DFT results

crystal & space group & system & theory & direction-averaged κL (20 nm grains, 300 K, r²SCAN phonon BTE, one element's mass changed) [W m⁻¹ K⁻¹] \\
\hline
ScAl3N4 & Amm2 & temperature: 300, grain: 20, mass of: Sc, mass: 69.7 & Boltzmann equation in r2SCAN, with Sc's mass set to 69.7 & 17.15 \\
Be4Te3Se & P-4m2 & temperature: 300, grain: 20, mass of: Be, mass: 24.3 & Boltzmann equation in r2SCAN+rVV10, with Be's mass set to 24.3 & 6.05 \\
SrTi(PO4)2 & C2/c & temperature: 300, grain: 20, mass of: Sr, mass: 24.3 & Boltzmann equation in r2SCAN, with Sr's mass set to 24.3 & 2.12 \\
Ag2CdGeTe4 & I-4 & temperature: 300, grain: 20, mass of: Ag, mass: 63.5 & Boltzmann equation in r2SCAN+rVV10, with Ag's mass set to 63.5 & 0.53 \\
ZnSc2S4 & Fd-3m & temperature: 300, grain: 20, mass of: Sc, mass: 27.0 & Boltzmann equation in r2SCAN, with Sc's mass set to 27 & 2.68 \\
Mg2ZnO3 & P-3m1 & temperature: 300, grain: 20, mass of: Zn, mass: 24.3 & Boltzmann equation in r2SCAN, with Zn's mass set to 24.3 & 11.31 \\
kesterite-type Cu2ZnSnS4 & - & temperature: 300, grain: 20, mass of: S, mass: 27.0 & Boltzmann equation in r2SCAN, with S's mass set to 27 & 1.91 \\
NdZnSbO & P4/nmm & temperature: 300, grain: 20, mass of: Sb, mass: 74.9 & Boltzmann equation in r2SCAN, with Sb's mass set to 74.9 & 1.96 \\
BaPbTeO6 & P312 & temperature: 300, grain: 20, mass of: Pb, mass: 72.6 & Boltzmann equation in r2SCAN, with Pb's mass set to 72.6 & 2.09 \\
Ag2ZnSnS4 & I-4 & temperature: 300, grain: 20, mass of: Ag, mass: 63.5 & Boltzmann equation in r2SCAN, with Ag's mass set to 63.5 & 0.68 \\
MgBe2As2 & P-3m1 & temperature: 300, grain: 20, mass of: Be, mass: 24.3 & Boltzmann equation in r2SCAN, with Be's mass set to 24.3 & 4.23 \\
AgAlTe2 & I-42d & temperature: 300, grain: 20, mass of: Ag, mass: 63.5 & Boltzmann equation in r2SCAN, with Ag's mass set to 63.5 & 0.88 \\
BeZnSi2P4 & I-4 & temperature: 300, grain: 20, mass of: Zn, mass: 112.4 & Boltzmann equation in r2SCAN, with Zn's mass set to 112.4 & 4.23 \\
Zn2TeSe & R3m & temperature: 300, grain: 20, mass of: Zn, mass: 24.3 & Boltzmann equation in r2SCAN+rVV10, with Zn's mass set to 24.3 & 3.92 \\
Sr3Ga2Ge4O14 & C2 & temperature: 300, grain: 20, mass of: Sr, mass: 40.1 & Boltzmann equation in r2SCAN, with Sr's mass set to 40.1 & 1.46 \\
Y4Zr3O12 & P-1 & temperature: 300, grain: 20, mass of: Y, mass: 45.0 & Boltzmann equation in r2SCAN, with Y's mass set to 45 & 2.85 \\
SrCaP2 & P-62m & temperature: 300, grain: 20, mass of: Sr, mass: 40.1 & Boltzmann equation in r2SCAN, with Sr's mass set to 40.1 & 3.53 \\
Li2CN2 & I4/mmm & temperature: 300, grain: 20, mass of: Li, mass: 20.0 & Boltzmann equation in r2SCAN, with Li's mass set to 20 & 6.12 \\
hexagonal La2O2S & P-3m1 & temperature: 300, grain: 20, mass of: S, mass: 8.0 & Boltzmann equation in r2SCAN, with S's mass set to 8 & 3.30 \\